First-principles data

r2SCAN+rVV10 run on Mo(110)/w-Al0.67Sc0.33N(0001)/Mo(110) capacitor in short circuit, 8 cation planes thick, ordered alloy with zigzag chains of the rarer cation, bcc Mo strained to fit the film, abrupt single-domain model, with Ta in place of the metal of the electrode's first plane at its top interface, polarized toward the top interface, planes counted from the interface that the polarization points away from (remark: not checked against measurements) finished: DOS(E_F) of cation plane 1 = 0.041 per eV per cation, DOS(E_F) of cation plane 2 = 0.0043 per eV per cation, DOS(E_F) of cation plane 3 = 0.00055 per eV per cation, DOS(E_F) of cation plane 4 = 7.9e-05 per eV per cation, DOS(E_F) of cation plane 5 = 0.00018 per eV per cation, DOS(E_F) of cation plane 6 = 0.00084 per eV per cation